Simulation summary

Calculations on the ZnFe6 (01-18) surface (R-3m, #166) with r2SCAN yield a specific surface energy of 2.3 J m-2.
With r2SCAN, we obtain for Ni2O5P (Pnma, #62) an average volume per atom of 10 A^3/atom.
Calculations on the Ca2NI (0001) surface (P63/mmc, #194) with r2SCAN yield a specific surface energy of 0.3 J m-2.
With r2SCAN, we obtain for TlNi6Pr12 (Im-3, #204) (remark: 4f levels left out) a theoretical bandgap energy of 0.0 eV.